Simulation summary

the reaction GaCl$_{2}$(OH)(g) + e⁻ → GaCl$_{2}$(g) + OH⁻(g) was studied in r2SCAN-D4//ωB97X-D3(BJ) (remark: not checked against measurements), where its thermodynamic threshold (T = 0 K) equals 2.46 eV.

Within r2SCAN-D4//ωB97X-D3(BJ), the gas-phase ion-pair formation e⁻ + Te(OH)(OiPr) → Te(OiPr)⁺ + OH⁻ + e⁻ (remark: not checked against measurements) is found to have a thermodynamic threshold (T = 0 K) of 9.08 eV.

Within r2SCAN-D4//ωB97X-D3(BJ), the gas-phase dissociative ionization e⁻ + Hf(MeCp)Me → Hf(MeCp) + CH3⁺ + 2 e⁻ (remark: not checked against measurements) is found to have a thermodynamic threshold (T = 0 K) of 13.13 eV.

the gas-phase ion-pair formation e⁻ + AlMe(SiH3) → AlMe⁺ + SiH3⁻ + e⁻ was studied in PBE0-D3(BJ)//ωB97X-D3(BJ) (remark: not checked against measurements), where its thermodynamic threshold (T = 0 K) equals 7.92 eV.

the dissociation of an isolated CH$_{3}$F molecule into CH$_{3}$ and F⁻ upon capture of a free electron was studied in ωB97M-V//ωB97X-D3(BJ) (remark: not checked against measurements), where its thermodynamic threshold (T = 0 K) equals 1.39 eV.

Within ωB97M-V//ωB97X-D3(BJ), the gas-phase dissociative ionization e⁻ + SF2Cl → SF2 + Cl⁺ + 2 e⁻ (remark: not checked against measurements) is found to have a thermodynamic threshold (T = 0 K) of 14.05 eV.

the gas-phase ion-pair formation e⁻ + InCl2(OEt) → InCl(OEt)⁺ + Cl⁻ + e⁻ was studied in ωB97M-V//ωB97X-D3(BJ) (remark: not checked against measurements), where its thermodynamic threshold (T = 0 K) equals 7.69 eV.

the gas-phase ion-pair formation e⁻ + HOI → IO⁺ + H⁻ + e⁻ was studied in r2SCAN-D4//ωB97X-D3(BJ) (remark: not checked against measurements), where its thermodynamic threshold (T = 0 K) equals 12.83 eV.

Within PBE0-D3(BJ)//ωB97X-D3(BJ), the gas-phase dissociative electron attachment e⁻ + RhCp(CO)(PMe3) → RhCp(CO)⁻ + PMe3 (remark: not checked against measurements) is found to have a thermodynamic threshold (T = 0 K) of 1.14 eV.

the gas-phase EI fragmentation RhF$_{2}$Cl + e⁻ → [RhFCl]⁺ + F + 2e⁻ was studied in r2SCAN-D4//ωB97X-D3(BJ) (remark: not checked against measurements; a ground state's spin is unsure), where its thermodynamic threshold (T = 0 K) equals 13.64 eV.

Within B2GP-PLYP-D3(BJ)//ωB97X-D3(BJ), the gas-phase ion-pair formation e⁻ + Bi(OtBu) → Bi⁻ + OtBu⁺ (rearranged) + e⁻ (remark: not checked against measurements) is found to have a thermodynamic threshold (T = 0 K) of 7.17 eV.

Within r2SCAN-D4//ωB97X-D3(BJ), the gas-phase EI fragmentation RhF(CO)$_{3}$ + e⁻ → [Rh(CO)$_{3}$]⁺ + F + 2e⁻ (remark: not checked against measurements) is found to have a thermodynamic threshold (T = 0 K) of 12.03 eV.

the gas-phase dissociative ionization e⁻ + Rh(C5Me5) → Rh + C5Me5⁺ + 2 e⁻ was studied in ωB97M-V//ωB97X-D3(BJ) (remark: not checked against measurements; a ground state's spin is unsure; an atom's spin-orbit lowering may be too small), where its thermodynamic threshold (T = 0 K) equals 9.90 eV.

the gas-phase dissociative electron attachment e⁻ + TaO(OMe)3 → Ta(OMe)3⁻ + O was studied in ωB97M-V//ωB97X-D3(BJ) (remark: not checked against measurements), where its thermodynamic threshold (T = 0 K) equals 8.19 eV.

Within CCSD(T)//ωB97X-D3(BJ), the gas-phase dissociative electron attachment e⁻ + GaMe2(NMe2) → GaMe(NMe2) + CH3⁻ (remark: not checked against measurements) is found to have a thermodynamic threshold (T = 0 K) of 3.26 eV.

Within PBE0-D3(BJ)//ωB97X-D3(BJ), the gas-phase dissociative electron attachment e⁻ + SnMe2(OMe) → SnMe2 + OCH3⁻ (remark: not checked against measurements) is found to have a thermodynamic threshold (T = 0 K) of 0.79 eV.